Computed values

crystal & space group & case & functional & remark & result & experiment \\
\hline
HgZn3S4 & P3m1 & - & GGA-PBE & doubtful & static dielectric constant 11.9 & - \\
TaS$_2$ & - & ultrathin sheet, biaxial strain ε$_∥$ = +0.8% & LDA & - & mean distance to the nearest neighbour 2.452 Å; height between the outermost atoms 3.037 Å; shortest distance from Ta to its first shell of neighbours 2.452 Å; longest distance from Ta to its first shell of neighbours 2.452 Å & - \\
Sn$_2$TiS$_3$Se$_3$ & P3m1, trigonal & (0001) plane strained biaxially by -1.5% & HSE & - & calculated smallest direct gap 0.981 eV & - \\
FeNi & Fmmm, orthorhombic & -2% strain applied along the [100] axis & GGA-PBEsol & - & density of states within about 0.2 eV of the Fermi level 0.870 states/eV per atom; spin polarisation near the Fermi level -42.27 %; largest spin moment on one atom 2.575 μB; energy relative to the unstrained cell 3.552 meV/atom; uniaxial stress, positive in tension -5.682 GPa & unstrained Fe0.5Ni0.5 (alloy, Fm-3m): ordered moment 2.54 μB (single crystal, for Fe, 300 K, disordered, neutron scattering) \\